DFT results

Task: estimate the HSE06 hybrid DFT result for Gd2CF2 (P-3m1, no. 164).
Answer: average volume per atom 15.6 Å^3/atom

Task: estimate the r2SCAN meta-GGA result for AcPd2Al3 (Cmcm, no. 63).
Answer: average volume per atom 19.7 Å^3/atom